Calculated properties

formula & space group & system & functional & remark & result \\
\hline
IrSbTe & P2$_{1}$/c & - & HSE06 hybrid DFT & - & calculated bandgap energy 0.45 eV \\
Rh2Co3 & I4/mmm & at 4 GPa & DFT (PBEsol) & - & DOS within ~0.2 eV of E$_{F}$ 1.323 states/eV per atom; degree of spin polarisation around E$_{F}$ -20.49 %; highest spin magnetic moment among all atomic sites 1.632 μ_B; magnetocrystalline anisotropy energy (positive for an easy axis) -0.084 meV per atom; magnetocrystalline anisotropy constant K (K > 0 for an easy axis) -1.159 MJ/m³; M$_{orb}$ for the most magnetic atomic species 0.063 μ_B \\
Mg$_{2}$PN$_{3}$ & Cmc2$_{1}$ & - & HSE06+BSE & - & binding energy E$_{bind}$ of the lowest momentum-direct exciton 0.594 eV; optical reflectance for 589 nm light 12.70 %; n(589 nm) 2.107 \\
UFe4Si4 & I4/m & +3.6% biaxial strain in the (001) plane, other dimensions held & PBEsol+SOC & not the ground state & net magnetic moment μ 0.22 Bohr magnetons per atom \\